Formula, System, Functional, Remark, "Energy cost of removal at the easiest site found, with any ligands abstracted from the surface [eV]"
"bare buckled-dimer Si(100), p(2×2) cell, following iodine adsorption to 10.2 × 10¹⁴ cm⁻²", "removal of one surface atom as SiI3(g), A = 1.18 nm² per surface cell", r2SCAN+rVV10, "not checked against measurements; a rebuilt layer, which a real surface needn't reach; an upper bound", 1.91